crystal, space group, system, method, remark, result, experimental value
cubic rubidium nickel fluoride, -, -, DFT-PBEsol, -, lattice parameter along the a axis 4.037 Å, "a = 4.07 Å (3C perovskite, X-ray diffraction)"
ZnMoO4, P2/c, "Si substituting for Zn, 1 in 4", DFT-HSE06, -, lattice parameter along the a axis 4.644 Å; b-axis length 5.884 Å; c 4.822 Å; mean dopant–neighbour distance over the 6 closest atoms 2.030 Å; change in cell volume per atom -0.172 %, -
Ru-Al compound RuAl₂, No. 139, "Mg_Ru center, substitution level 1/9", DFT-r2SCAN, -, lattice parameter along the a axis 3.141 Å; c 8.505 Å; mean dopant–neighbour distance over the 14 closest atoms 2.829 Å; change in cell volume per atom 1.953 %, -
CaSnF6, Fm-3m, "Ga substituting for Sn, 1 in 4", DFT-r2SCAN, -, lattice parameter along the a axis 8.408 Å; mean dopant–neighbour distance over the 6 closest atoms 1.899 Å; change in cell volume per atom -1.303 %, -
Co3GaAl2, P4/mmm, -, DFT-r2SCAN, -, lattice parameter along the a axis 2.832 Å; c 8.480 Å, -
Y4Au3Al, Pmm2, -, DFT-r2SCAN, -, lattice parameter along the a axis 3.769 Å; b-axis length 4.573 Å; c 11.17 Å, -
magnesium cadmium telluride (MgCd₂Te₃), No. 36, -, DFT-HSE06, -, lattice parameter along the a axis 4.621 Å; b-axis length 23.96 Å; c 7.550 Å; density 5.022 g/cm³; mean nearest-neighbor separation 2.813 Å; min. internuclear distance 2.797 Å, -
strontium tin telluride (SrSn₂Te₃), No. 12, "Sb_Te center (site 1 of 2), substitution level 1/15", DFT-r2SCAN, "doubtful: the cells may differ in a second way, such as a distortion that only some of them made, so their differences needn't come from the stated change", lattice parameter along the a axis 8.015 Å; b-axis length 13.84 Å; c 4.575 Å; mean dopant–neighbour distance over the 6 closest atoms 3.181 Å; change in cell volume per atom 0.840 %, -
Mn-Ru compound MnRu₃, No. 59, -, DFT-r2SCAN, -, lattice parameter along the a axis 4.181 Å; b-axis length 5.320 Å; c 4.618 Å; density 11.58 g/cm³; mean nearest-neighbor separation 2.573 Å; min. internuclear distance 2.559 Å, -
BaAu₂SiSe₄, No. 23, "Sn_Si center, substitution level 1/4", DFT-r2SCAN, -, lattice parameter along the a axis 6.663 Å; b-axis length 8.145 Å; c 8.368 Å; mean dopant–neighbour distance over the 4 closest atoms 2.555 Å; change in cell volume per atom 1.921 %, -
Nb-Mn-Ru compound NbMn₈Ru₃, No. 156, -, DFT-r2SCAN, -, lattice parameter along the a axis 4.642 Å; c 7.591 Å, -
Sc2Pd4ZnIn, R-3m, -, DFT-r2SCAN, -, lattice parameter along the a axis 4.540 Å; c 22.33 Å; density 8.696 g/cm³; mean nearest-neighbor separation 2.711 Å; min. internuclear distance 2.690 Å, -
Bi2InS4Cl, C2/m, -, DFT-r2SCAN, -, lattice parameter along the a axis 12.54 Å; b-axis length 3.916 Å; c 8.851 Å; density 5.969 g/cm³; mean nearest-neighbor separation 2.699 Å; interaxial angle β in the conventional cell 116.9 °, -
Pd-Cu-Al compound PdCuAl₂, No. 123, "Pt_Cu center, substitution level 1/8", DFT-r2SCAN, -, lattice parameter along the a axis 4.247 Å; c 3.036 Å; mean dopant–neighbour distance over the 8 closest atoms 2.626 Å; change in cell volume per atom 0.669 %, -
Nb₅C₄N, No. 166, "O_N center, substitution level 1/4", DFT-r2SCAN, -, lattice parameter along the a axis 3.161 Å; c 38.87 Å; mean dopant–neighbour distance over the 6 closest atoms 2.391 Å; change in cell volume per atom 0.443 %, -
famatinite-type Cu₃AsSe₄, -, "Cd_Cu center (site 1 of 2), 6.67% Cd doping", DFT-r2SCAN, -, lattice parameter along the a axis 5.620 Å; c 11.08 Å; mean dopant–neighbour distance over the 4 closest atoms 2.645 Å; change in cell volume per atom 2.218 %, -